DFT results

| Formula | Symmetry | Case | experiment | Functional | Remark | Result |
|---|---|---|---|---|---|---|
| palladium diantimonide (PdSb$_2$) | Fm$\bar{3}$m | - | - | optB88-vdW | - | density of states within about 0.2 eV of the Fermi level 0.338 states/eV per atom; mean Fermi velocity 7.020 10⁵ m/s |
| L12 Ni$_3$Pt | - | +1% equibiaxial strain in (110) | - | HSE06 hybrid DFT | doubtful: the cells may be in different spin or electronic states, so their differences needn't come from the stated change | volume 12.9 Å³/atom |
| tin monoxide (SnO) | P6$_3$mc | - | SnO (P4/nmm): smallest direct gap 2.5 eV | vdW-DF2 | - | calculated smallest direct gap 1.838 eV |
| B6C | R-3m | - | - | r2SCAN meta-GGA | - | lattice constant a 5.541 Å; lattice constant c 12.22 Å; density 2.357 g/cm³; mean distance to the nearest neighbour 1.611 Å |